DFT results

crystal; symmetry; case; theory; result
GeTe; Cmcm; -; r²SCAN+SOC; "N(E) within ~0.2 eV of E_F 0.182 states/eV per atom; mean Fermi velocity ⟨v_F⟩ 5.326 10⁵ m/s"
CMo2; P-3m1, No. 164; -; HSE06; "N(E) within ~0.2 eV of E_F 0.379 states/eV per atom; mean Fermi velocity ⟨v_F⟩ 7.717 10⁵ m/s"
Sr2Cd2SiGe; P4mm, No. 99; on the lattice of Sr2Mg2SiGe; PBEsol; "N(E) within ~0.2 eV of E_F 0.214 states/eV per atom; Drude ħω_p (c-axis component) 0.919 eV"
MgMoCu2; P4/mmm, No. 123; -; TM; "N(E) within ~0.2 eV of E_F 0.466 states/eV per atom; mean Fermi velocity ⟨v_F⟩ 5.365 10⁵ m/s"
Mg2YRu2; I4/mmm, No. 139; -; r²SCAN+rVV10; "N(E) within ~0.2 eV of E_F 0.671 states/eV per atom; spin polarization ratio near the Fermi energy -54.74 %; highest spin magnetic moment among all atomic sites 1.006 μ_B"
BaLaIn2; P4/mmm, No. 123; -; vdW-DF-cx; "N(E) within ~0.2 eV of E_F 0.709 states/eV per atom; mean Fermi velocity ⟨v_F⟩ 4.088 10⁵ m/s"
WMoRhPt; Pmmm; -; PBEsol; "N(E) within ~0.2 eV of E_F 0.691 states/eV per atom; mean Fermi velocity ⟨v_F⟩ 4.383 10⁵ m/s; Voigt–Reuss–Hill shear modulus 172.9 GPa; aggregate Young's modulus Y (VRH) 438.3 GPa; direction-averaged ω_p 6.321 eV; ρ × λ (directional average) 8.254 10⁻¹⁶ Ω m²"
YPd2AgGa2; P-3m1, No. 164; -; r²SCAN-L; N(E) within ~0.2 eV of E_F 0.434 states/eV per atom
HfMoPt4; Pmmm; -; rev-vdW-DF2; N(E) within ~0.2 eV of E_F 0.573 states/eV per atom
Zr2AlN3; Immm, No. 71; -; revTPSS; N(E) within ~0.2 eV of E_F 0.249 states/eV per atom
ZrPtNi4; F-43m, No. 216; at 2.5 GPa; r²SCAN+SOC; N(E) within ~0.2 eV of E_F 0.925 states/eV per atom
Ba2Pd3Ga; Pmm2, No. 25; on the lattice of Ba2Au3Ga; HSE06; N(E) within ~0.2 eV of E_F 0.365 states/eV per atom
hexagonal Co3N; -; -2.25% biaxial strain in the (11-20) plane; PBEsol; "N(E) within ~0.2 eV of E_F 1.200 states/eV per atom; spin polarization ratio near the Fermi energy -39.25 %; highest spin magnetic moment among all atomic sites 0.805 μ_B; total energy per atom referenced to zero strain 11.70 meV atom⁻¹; avg. in-plane stress (+ = tension) -9.256 GPa"
Ti6Al2P; P-62m, No. 189; -; HISS; N(E) within ~0.2 eV of E_F 0.413 states/eV per atom
VCuAl; I4mm; -; r²SCAN+SOC; "N(E) within ~0.2 eV of E_F 0.524 states/eV per atom; mean Fermi velocity ⟨v_F⟩ 3.471 10⁵ m/s"
Ga3AlN3Sb; P3m1, No. 156; -; LDA; N(E) within ~0.2 eV of E_F 0.153 states/eV per atom